DFT results

formula; symmetry; method; remark; energy of mixing from CsYTl2I6 and CsYIn2I6 in the R3 structure [meV/atom]
CsYTlInI6; R3, no. 146; DFT-LDA; doubtful: it includes the strain energy of another functional's geometry; -1.526